[PBE] Pd₂NpGe₂ (I4/mmm): largest atom-resolved magnetic moment = 3.73 μ_B, μ_0M_s = 0.00 T, absolute value of the spin polarization at EF = 0.0 %, energy gain of the FM state over the most stable alternative spin configuration = -19 meV per magnetic atom
[r²SCAN+rVV10] BaFe4S5 (Imma): calculated minimum direct band gap = 0.47 eV
[r²SCAN+U+rVV10] Mn₂ZnCl₆ (Pnnm): formation energy = -1.51 eV/atom
[PBE] bismuth vanadium tetraoxide (BiVO₄) (Cc): formation energy = -1.92 eV/atom
[r²SCAN] distrontium silicide (Sr₂Si) (P2₁/c): magnetic moment per atom = 0.00 μB/atom
[r²SCAN] Sr₃BaSb₂O (I4mm): calculated energy gap = 1.15 eV
[r²SCAN+rVV10] KBaMg3As3 (Pmmn): volume per atom = 27.1 Å^3/atom
[HSE06] Pd₄Rb₃F₁₂ (P4/mmm): calculated minimum direct band gap = 1.58 eV